TcPdO4 (P21/c, No. 14), under biaxial strain of +1.5% in the (001) plane by DFT-r2SCAN → unit-cell edge length a 5.647 Å, b-axis length 4.613 Å, unit cell dimension c 5.550 Å, crystal density 6.697 g/cm^3, mean NN distance 1.922 Å, d_min(O–first shell) 1.889 Å
4H-carborundum (P63mc, No. 186), shear strain of +3% between the [1-100] and [11-20] directions by EDIP (force field) → strain energy 4.459 meV/atom, σ_shear 4.552 GPa
Ca2TaIr4Si3 (P-4m2, No. 115) by DFT-HSE06 → DOS near EF (about ±0.2 eV) 0.463 states/eV per atom, polycrystalline shear modulus in the Voigt-Reuss-Hill approximation 52.28 GPa, VRH-averaged elastic modulus E 141.7 GPa, single-crystal elastic constant C11 199.8 GPa, single-crystal elastic constant C12 171.8 GPa, single-crystal elastic constant C13 116.2 GPa
In3Al2AsSb4 (Imm2, No. 44) by DFT-HSE06 → calculated Eg^dir 0.756 eV, median ħω of optical transitions 3.851 eV
Co2Ni7 (P-31m, No. 162) by DFT-r2SCAN → DOS near EF (about ±0.2 eV) 0.967 states/eV per atom, spin polarization around the Fermi energy -71.83 %, largest on-site spin moment 1.966 μB
BaPbSn2O6 (Amm2), -0.5% biaxial strain in the (001) plane by PET-OMat-S (machine-learned potential) → strain energy 0.516 meV/atom, mean in-plane normal stress in the tension-positive convention -1.156 GPa
RbAuTeSe2 (C2/c, No. 15), lattice fixed to that of CsAuTeSe2 by DFT-PBEsol → Debye temperature ΘD from the average sound velocity 110.5 K
CuNiO2 (Pmmm, No. 47) by PBEsol+DMFT → calculated band gap Eg 1.55 eV; vs lab value: CuNiO2 (phase not stated): band gap 2.4 eV (sol-gel film on p-Si)
W2CoPd2Si4 (P3m1, No. 156) by DFT-r2SCAN → formation energy from the elements 0.17 eV per atom
C5H3ClN2O2 (P1), at 4 GPa by HSE06+D3 → calculated Eg^dir 3.644 eV, median ħω of optical transitions 8.825 eV
TlCoCrO6 (P312) by SevenNet-0 (machine-learned potential) (remark: without LO-TO splitting) → highest optical phonon frequency at Γ 583 1/cm
Ca2TeSe2 (I4/mmm, No. 139) by DFT (LDA) → formation energy from the elements -1.53 eV per atom
LiF2H (R-3m, No. 166), under biaxial strain of +1.5% in the (11-20) plane by PET-OMAD-S (machine-learned potential) → strain energy 1.667 meV/atom, mean in-plane normal stress in the tension-positive convention 2.080 GPa
Cs6AgAuO2 (P-6m2) by SCAN → calculated Eg^dir 1.628 eV
C6H8O4 (P-1, No. 2) by HSE06+D3 (remark: doubtful) → electron effective mass 4.70 m₀
CoAg (P4/nmm, No. 129) by HISS → magnetization M 0.98 μ_B/atom
SrZrTeO6 (P312) by PBE0 → calculated band gap Eg 5.37 eV
CrAu7 (P4/mmm, No. 123) by DFT-PBEsol → formation energy from the elements 0.04 eV per atom
Na3Ba3Sb2Bi (P-62m, No. 189), shear strain of +1.2% between the [11-20] and [0001] directions by MVS → electron effective mass 0.35 m₀
Mg2GaBiO6 (R3) by vdW-DF2 → single-crystal elastic constant C33 216.6 GPa, single-crystal elastic constant C44 63.27 GPa, Poisson's ratio (Voigt–Reuss–Hill average) 0.273, longitudinal acoustic velocity (polycrystalline average) 6.110 km/s, transverse elastic wave velocity in the polycrystal 3.416 km/s, Debye temperature ΘD from the average sound velocity 496.0 K
HfZr4MoSi4 (P4/m, No. 83) by DFT-r2SCAN → formation energy from the elements -0.88 eV per atom
C16H6Cl2N4 (P21/c, No. 14), external pressure of 3 GPa by r2SCAN+D3(BJ) → calculated Eg^dir 1.599 eV
BaNb5O8 (P4/m, No. 83), under biaxial strain of +1.5% in the (001) plane by r2SCAN+SOC → calculated band gap Eg 0.00 eV
Mg3Hg2Zn3S8 (P3m1, No. 156) by DFT-HSE06 → cell volume per atom 22.4 Å³ per atom
Li2HgSiS3Se (Cc, No. 9) by DFT-PBEsol → electron effective mass 0.18 m₀
PbCdSnTe3 (Imm2, No. 44) by PET-OMat-S (machine-learned potential) → formation energy from the elements -0.33 eV per atom
Hf3Zr6Ti3Fe2Se4 (P31m, No. 157) by DFT-HSE06 → DOS near EF (about ±0.4 eV) 0.474 states/eV per atom
Ti3SiB (Cmcm, No. 63), external pressure of 2 GPa by DFT-r2SCAN → longest B bond length in the first coordination shell 2.202 Å, (V − V0)/V0 -1.302 %
MgAgAlSe3 (Cm), -1% uniaxial strain along [010] by DFT-PBEsol → calculated band gap Eg 0.72 eV
Zn3CdGa2N2O4 (P1), +0.75% uniaxial strain along [100] by DFT-PBEsol → electron effective mass 0.12 m₀
MgCd2SnO4 (Imm2), at 10 GPa by vdW-DF-cx → DOS near EF (about ±0.2 eV) 0.104 states/eV per atom
C12H16CdN2S8 (C2/m) by rVV10 → cell volume per atom 13.7 Å³ per atom